Computed values

(111)-oriented ZrOsTe surface (#216) by r2SCAN meta-GGA (remark: may be polar) => surface energy per unit area 1.48 J/m^2
Hf2TiTa5Au2 (Pmma), (001) surface by DFT (PBEsol) => surface energy per unit area 1.66 J/m^2
(10-12)-oriented AcAu<sub>2</sub> surface (#191) by r²SCAN+rVV10 => surface energy per unit area 1.11 J/m^2
RbAg7Bi8F32 (P4/mmm), (100) surface by r2SCAN meta-GGA => surface energy per unit area 0.36 J/m^2
(110)-oriented filled skutterudite BaIr<sub>4</sub>As<sub>12</sub> surface by r²SCAN+rVV10 => surface energy per unit area 1.07 J/m^2
(001)-oriented Nb<sub>10</sub>O<sub>23</sub> surface (#12) by r2SCAN meta-GGA => surface energy per unit area 0.57 J/m^2
(10-10)-oriented Ti<sub>2</sub>ZnO surface (#194) by r2SCAN meta-GGA => surface energy per unit area 1.42 J/m^2
Na2Ba3Ca5B6N12 (P2/m), (001) surface by r2SCAN meta-GGA (remark: may be polar) => surface energy per unit area 1.20 J/m^2
Cu2V6O15 (P-1), (011) surface by r2SCAN meta-GGA => surface energy per unit area 0.41 J/m^2
GeIr4Te7 (R3), (11-20) surface by r2SCAN meta-GGA => surface energy per unit area 0.70 J/m^2
(01-1)-oriented KCu<sub>15</sub>InGa<sub>8</sub>Al<sub>7</sub>Te<sub>32</sub> surface (#1) by r2SCAN meta-GGA (remark: may be polar) => surface energy per unit area 0.34 J/m^2
(100)-oriented half-Heusler ZrIrSb surface by r²SCAN+rVV10 => surface energy per unit area 2.23 J/m^2
(102)-oriented Ti<sub>7</sub>Ta<sub>2</sub>O<sub>7</sub>N<sub>2</sub> surface (#38) by r2SCAN meta-GGA => surface energy per unit area 2.17 J/m^2
(10-11)-oriented Lu<sub>3</sub>As<sub>5</sub>O<sub>12</sub> surface (#146) by r2SCAN meta-GGA (remark: perhaps lowered by a distortion) => surface energy per unit area 0.81 J/m^2
(201)-oriented Ba<sub>2</sub>ZnGe<sub>2</sub>OS<sub>6</sub> surface (#113) by r2SCAN meta-GGA => surface energy per unit area 0.49 J/m^2
(0001)-oriented Sc<sub>18</sub>Sb<sub>4</sub>N<sub>17</sub> surface (#164) by r²SCAN+rVV10 => surface energy per unit area 0.25 J/m^2
(106)-oriented BaLaPd<sub>4</sub>GeSi<sub>3</sub> surface (#129) by DFT (PBEsol) => surface energy per unit area 1.06 J/m^2
(10-1)-oriented Rh<sub>5</sub>Bi<sub>8</sub> surface (#2) by r2SCAN meta-GGA => surface energy per unit area 0.62 J/m^2
(114)-oriented MgGeSb<sub>2</sub> surface (#122) by r²SCAN+rVV10 => surface energy per unit area 0.65 J/m^2
(010)-oriented MgAs surface (#61) by r2SCAN meta-GGA => surface energy per unit area 0.71 J/m^2
HoGaO3 (Pnma), (121) surface by r2SCAN meta-GGA => surface energy per unit area 1.50 J/m^2
(210)-oriented Sr<sub>3</sub>Ru<sub>4</sub>Sn<sub>13</sub> surface (#223) by r2SCAN meta-GGA => surface energy per unit area 0.85 J/m^2
(110)-oriented CePt<sub>12</sub> surface (#139) by DFT (PBEsol) => surface energy per unit area 1.58 J/m^2
(110)-oriented Cs<sub>2</sub>AuF surface (#62) by r²SCAN+rVV10 => surface energy per unit area 0.26 J/m^2
(0001)-oriented Ca<sub>2</sub>YAu<sub>2</sub>O<sub>4</sub>Cl surface (#164) by r2SCAN meta-GGA => surface energy per unit area 0.61 J/m^2
Na2PSe2S (C2/m), (100) surface by r²SCAN+rVV10 => surface energy per unit area 0.34 J/m^2
(0001)-oriented CaBe<sub>2</sub>As<sub>2</sub> surface (#164) by r²SCAN+rVV10 => surface energy per unit area 0.71 J/m^2
(01-15)-oriented CuPt-ordered Ga<sub>2</sub>AsP surface (#160) by r2SCAN meta-GGA (remark: may be polar) => surface energy per unit area 1.05 J/m^2
(1-30)-oriented Pb<sub>6</sub>La<sub>2</sub>HfSn<sub>2</sub>Te<sub>13</sub> surface (#2) by r²SCAN+rVV10 => surface energy per unit area 0.34 J/m^2
Mn3Fe9Si4 (Amm2), (124) surface by r2SCAN meta-GGA => surface energy per unit area 1.78 J/m^2
CsW2ReTe3 (P21/m), (001) surface by r²SCAN+rVV10 => surface energy per unit area 0.27 J/m^2
(311)-oriented Ta<sub>7</sub>WSi<sub>16</sub> surface (#22) by r2SCAN meta-GGA => surface energy per unit area 2.17 J/m^2